1. trigonal CoCu<sub>9</sub>Sb<sub>2</sub> in P-3m1, #164: PBEsol computed electronic band gap 0.0 eV
2. monoclinic CoNiZr<sub>2</sub> in P2<sub>1</sub>/m, #11, (010) surface, 4.0 Å thick layer: r2SCAN density of states within about 0.2 eV of the Fermi energy 1.012 states/eV per atom
3. orthorhombic Ga<sub>3</sub>N<sub>2</sub>P in Cmc2<sub>1</sub>, #36: HSE06 lattice parameter along the a axis 10.23 angstrom, unit cell dimension b 5.872 angstrom, c-axis length 5.535 angstrom, theoretical density 5.356 g/cm³, average distance from each atom to its closest neighbor 2.031 angstrom, shortest interatomic distance 1.970 angstrom
4. Sc5Te3 in P-31m, In substituting for Sc (5-fold site), 1 in 30: r2SCAN lattice parameter along the a axis 8.548 angstrom, c-axis length 5.818 angstrom, per-atom volume change ΔV/V<sub>0</sub> 1.303 %
5. tetragonal Ni<sub>8</sub>V in I4/mmm, #139, (101) surface, 9.4 Å thick layer: r2SCAN (remark: doubtful) γ<sub>surf</sub> 2.8 J/m2
6. monoclinic S<sub>6</sub>Sc<sub>5</sub>Y in C2/m, #12, (010) surface, 11.0 Å thick layer: r2SCAN γ<sub>surf</sub> 1.1 J/m2
7. AgInTeSe in I212121: MN15 computed electronic band gap 2.0 eV
8. CaSc2Zn9 in C2/m: HISS computed electronic band gap 0.0 eV